First-principles data

Within rev-vdW-DF2 with spin-orbit coupling, AbA BcB-stacked Janus bilayer WSSe (S-W-Se/Se-W-S) (with -2% biaxial strain applied, stacking notation starts at the bottom, capitals mark anions) (remark: not checked against measurements) is found to have a splitting of the top two valence bands at K of 43 meV and a mean electrostatic potential at the upper layer's atoms minus the lower's of -28.2 mV.